- SrNaAs (space group F-43m, no. 216): RPA@r2SCAN formation energy -1.01 eV/atom